RPBE run on Sb 3-atom cluster supported on TiN(111) with a complete NH layer occupying the next layer of N sites, minimum-energy configuration found, non-reacted with the surface (remark: the same calculation in r2SCAN+rVV10 missed its lab check; an idealized termination) finished: average adatom–adatom binding energy per atom of the cluster, isolated-adatom reference (positive = attractive) = 1.59 eV, ΔE for detaching one adatom to infinite separation on the surface = 2.08 eV, binding energy per atom relative to free atoms (positive = bound) = 1.73 eV